DFT results

Crystal, System, Method, Remark, Result
a Ga vacancy near the interface of SiO2 on the polar faces of Al0.25Ga0.75N, "3.9 Å into the Al0.25Ga0.75N from interface 2, the N face, (000-1), of Al0.25Ga0.75N against SiO2, at a site bonded to 4 N", HSE, one site in one model; the defect moves or rebonds away from this site; this method missed its lab check, (+2/0) charge transition level above the VBM of Al0.25Ga0.75N 1.45 eV; E_CBM(Al0.25Ga0.75N) − ε(+2/0) 2.27 eV; (+2/0) charge transition level above the VBM of amorphous SiO2 2.38 eV; E_CBM(a-SiO2) − ε(+2/0) 5.09 eV
V_N carrying 2 extra F atoms near the Si3N4 interface with the polar faces of Al0.25Ga0.75N, "within Al0.25Ga0.75N at 1.4 Å from interface 1, formed by Si3N4 and the metal-polar (0001) surface of Al0.25Ga0.75N", HSE, one site in one model; this method missed its lab check, (+1/-1) charge transition level above the VBM of Al0.25Ga0.75N 3.13 eV
interstitial H in the near-interface region of the Al2O3/Al0.25Ga0.75N(0001) system, "depth 0.9 Å in Al0.25Ga0.75N from interface 2 (N-polar (000-1) Al0.25Ga0.75N/Al2O3), q = +1: bonded to 1 N, q = -1: bonded to 2 Al", TASK, "one site in one model; a metastable level in HSE06; the H stays a proton, with its electrons on the stack's own atoms; its depth differs with its charge; the same calculation in HSE06 missed its lab check", (0/-1) charge transition level above the VBM of Al0.25Ga0.75N 1.33 eV